DFT results

Within r2SCAN, AgFeF$_{4}$ (space group P2$_{1}$/c) is found to have a largest single-site spin moment (m$_{max}$) of 4.240 μ_B.

SrCeO$_{3}$ (space group P3m1) was studied in SevenNet-0 (machine-learned potential), where its average volume per atom equals 15.7 Å^3/atom.